Calculated properties

compound; case; functional; remark; result
otherwise clean GaAs(110); "reaction Al(CH3)2* → AlCH3* + CH3* (decomposition of an adsorbed fragment; the group's CH3 moves to a surface Ga atom that is bonded to its site, and its Al atom bonds to a surface As atom that is two bonds from its site) at two bonded surface atoms (Ga-CH3 and As-Al(CH3)2), 1.35 nm² cell"; transition-state theory on rev-vdW-DF2//r2SCAN+rVV10; "r2SCAN+rVV10 missed its lab check on barriers; the surface rearranged as it relaxed"; "log₁₀ of the first-order rate constant for crossing the barrier from the start of the path, in s⁻¹, at 400 °C 8.0; log₁₀ of the first-order rate constant for crossing the barrier from the start of the path, in s⁻¹, at 550 °C 8.8; log₁₀ of the first-order rate constant for crossing the barrier from the start of the path, in s⁻¹, at 700 °C 9.3"
α-cristobalite SiO2(101) surface with 4.9 single silanol groups/nm²; reaction O-H* + BH3 → O-BH2* + H2 (first ligand exchange), 1.63 nm² cell; transition-state theory on HSE06-D3(BJ)//r2SCAN+rVV10 with a ωB97M-V cluster correction; r2SCAN+rVV10 missed its lab check on barriers; "log10 of the rate constant (s⁻¹) for reaction from the adsorbed state at 300 °C 3.4; log10 of the rate constant (s⁻¹) for reaction from the adsorbed state at 400 °C 4.6"